First-principles data

hydroxylated m-HfO₂(1̄11) slab with 2.3 singly coordinated and 2.3 bridge-bonded OH groups per nm² of surface, F atom (bonded to Si) of intact adsorbed SiF2, coverage 0.76 per nm² / HSE06 ΔSCF on r²SCAN+rVV10 geometries (remark: not checked against measurements) / F 1s core-electron binding energy shift (ΔCEBE) relative to F bound to Si in an isolated SiF₂ molecule: -2.06 eV